With MACE-MPA-0 (machine-learned potential), we obtain for thallium gallium sulfide [I222] a highest Gamma-point phonon wavenumber of the calculated cell of 319.0 1/cm.
Calculations on a (110) film of Nb2Hf3C3N2 (ca. 9 Å thick, in the ordered crystal's own setting) with hybrid DFT (HSE06) yield an average DOS within approximately ±0.2 eV of the Fermi level of 0.206 states/eV per atom.
With vdW-DF3-opt2, we obtain for Pd3Cu5 [Cmmm] an average DOS within approximately ±0.4 eV of the Fermi level of 0.536 states/eV per atom.
With HSE06+D3(BJ), we obtain for a neutral bismuth vacancy (V_Bi) (site 1 of 2) in BiTe2 [C2/m] (supercell size: 36 atoms, chemical potential limit: Te-rich) (remark: doubtful: it includes the strain energy of another functional's geometry) an E_f of 1.91 eV.
With DFT-PBEsol, we obtain for the (10-10) surface of GaVO3 [P6_3/mmc] (8.2 Å slab) a surface energy σ of 1.03 J/m2.
With DFT-PBEsol, we obtain for the (001) surface of CdPb2Te3 [Immm] (19.9 Å slab) a surface energy σ of 0.41 J/m2.
Calculations on a sheet of ordered In0.5Ga0.5S0.5Te0.5 [P-3m1] (2 monolayers) with HSE06+D3 yield an IP of 5.09 eV.
With r²SCAN+rVV10, we obtain for boron substituting for silicon (B_Si) (site 3 of 5) in Sn3Ge4Si5 [Pm] (1/10 substitution) a substitution energy E_sub of 1.09 eV.
With hybrid DFT (HSE06), we obtain for Al2NiSr [Cmcm] (remark: doubtful: it includes the strain energy of another functional's geometry) an E_form of -0.45 eV/atom.
Calculations on neutral antisite antimony on the zirconium sublattice (Sb_Zr) in ordered Hf0.5Zr0.5Sb0.5As0.5 [P-6m2] (supercell size: 32 atoms) with DFT (r2SCAN) yield an average outward movement of the atoms coordinating the defect site of 0.076 Å and a maximum host-atom displacement of 0.196 Å.
With hybrid DFT (HSE06), we obtain for neutral antisite silver on the aluminum sublattice (Ag_Al) (site 1 of 3) in Al6Ag [R-3m] (supercell size: 28 atoms, chemical potential limit: Ag-rich) (remark: doubtful: it includes the strain energy of another functional's geometry) an E_f of 0.23 eV.
With DFT (r2SCAN), we obtain for a neutral S vacancy in BaCu3S3 [Pm-3n] (28-atom cell) an average outward movement of the atoms coordinating the defect site of -0.640 Å and a maximum host-atom displacement of 0.647 Å.